Simulation summary

monoclinic FeNiP [Pm] (-2% biaxial strain in the (010) plane) was studied in PET-OMat-S (machine-learned potential), where its total energy per atom referenced to zero strain equals 8.531 meV/atom and its average in-plane stress (tensile positive) equals -6.920 GPa. Within GGA-PBEsol, CdTe (+1.5% biaxial strain in the (001) plane) (remark: doubtful: the run may have ended in a false, metastable or unconverged electronic or spin state) is found to have a total energy per atom referenced to zero strain of 3.292 meV/atom. Within GGA-PBEsol, monoclinic Pb3ZrTi2O9 [Pm] (+1.6% uniaxial strain along [001], other dimensions held) is found to have a total energy per atom referenced to zero strain of 2.116 meV/atom and an axial stress under uniaxial loading (tensile positive) of 3.056 GPa. trigonal Ga2AlAs3 [P3m1] (+1.6% biaxial strain in the (0001) plane) was studied in PET-OMAD-S+D3(BJ) (machine-learned potential), where its total energy per atom referenced to zero strain equals 5.337 meV/atom and its average in-plane stress (tensile positive) equals 2.354 GPa. chalcopyrite CuGaTe2 (-0.8% biaxial strain in the (001) plane) was studied in GGA-PBE, where its total energy per atom referenced to zero strain equals 0.737 meV/atom and its average in-plane stress (tensile positive) equals -0.539 GPa. α-Si3N4 (-3% biaxial strain in the (0001) plane) was studied in PET-OMat-S (machine-learned potential), where its total energy per atom referenced to zero strain equals 28.65 meV/atom and its average in-plane stress (tensile positive) equals -14.60 GPa. Within GGA-PBE, cubic LaAlO3 [Pm-3m] (+3% uniaxial strain along [001]) is found to have a total energy per atom referenced to zero strain of 7.247 meV/atom and an axial stress under uniaxial loading (tensile positive) of 6.996 GPa. Within MACE-MPA-0 (machine-learned potential), Ni4GeSi3 [Pm] (-0.75% uniaxial strain along [001]) is found to have a total energy per atom referenced to zero strain of 0.251 meV/atom and an axial stress under uniaxial loading (tensile positive) of -0.845 GPa.